MACE-MPA-0 (machine-learned potential) gives TiPt4Al3 in I4/mmm a lowest q = 0 optical phonon frequency ν_opt (minus sign if imaginary) of -44.59 1/cm.
r2SCAN+D3(BJ)-ATM predicts that tetragonal In₄AsPSb₂ in I4̄, no. 82 (+2% uniaxial strain along [001], other dimensions held) has a ΔE vs. the undeformed cell of 2.879 meV/atom and an applied uniaxial stress (σ > 0 for tension) of 1.501 GPa.
HSEsol gives tetragonal PtPd₂Cu in P4/mmm, no. 123 a Debye temperature (elastic) of 288.3 K.
r2SCAN+rVV10 gives trigonal HfSn₂S₄Se₂ in P3̄m1, no. 164 a unit-cell parameter a of 3.704 Å, a unit-cell parameter c of 18.13 Å, a crystal density of 5.413 g/cc and a nearest-neighbor distance averaged over all atoms of 2.598 Å.
DFT-r2SCAN predicts that rhombohedral CdAl₄Sb₄Te in R3m, no. 160 has a lowest q = 0 optical phonon frequency ν_opt (minus sign if imaginary) of 29.80 1/cm.
DFT-r2SCAN predicts that tetragonal WNb₂Al in P4/mmm, no. 123 has an atomic volume of 16.9 Å³ per atom.
DFT-r2SCAN predicts that ZrVNi2Ge4 in P4mm has a ΔE_f of -0.39 eV/atom.
SOGGA gives NbNiSi in P63mc an atomic volume of 13.4 Å³ per atom.
optB86b-vdW predicts that monoclinic SrNbSbO₆ in Cm, no. 8 has a ΔE_f of -2.50 eV/atom.
HSEsol gives hexagonal AlCu in P6/mmm, no. 191 (-1.2% uniaxial strain along [1-100]) a lowest q = 0 optical phonon frequency ν_opt (minus sign if imaginary) of 63.58 1/cm.
DFT-r2SCAN gives tetragonal NbIrCo₂ in P4/mmm, no. 123 (+1.6% biaxial strain in the (110) plane, other dimensions held) a ρ(300 K) of 12.1 uOhm cm.
DFT-r2SCAN gives hexagonal HfZrPtN in P6̄m2, no. 187 a crystal density of 12.76 g/cc, a nearest-neighbor distance averaged over all atoms of 2.410 Å, a unit-cell parameter a of 3.256 Å, a unit-cell parameter c of 13.57 Å and an average of the 12 shortest interatomic distances from the Pt site of 3.035 Å.
EAM (force field) predicts that tetragonal Mo₅W₃ in P4/mmm, no. 123 has an atomic volume of 15.8 Å³ per atom.
DFT-HSE06 gives hexagonal InCdSb in P6₃mc, no. 186 an atomic volume of 28.0 Å³ per atom.
DFT-PBEsol gives WN2 in P-6m2 (+2.4% biaxial strain in the (10-10) plane) a ΔE vs. the undeformed cell of 28.78 meV/atom and an average in-plane normal stress (+ tensile, − compressive) of 19.67 GPa.
DFT-r2SCAN predicts that orthorhombic ZrV₂CN₂ in Imm2, no. 44 (on the lattice of ZrNb2CN2) has a density of states N(E) averaged over approximately E_F ± 0.2 eV of 0.716 states/eV per atom, a Drude plasma energy ħω_p averaged over directions of 4.131 eV and a directionally averaged resistivity–mean free path product of 9.840 10⁻¹⁶ Ω m².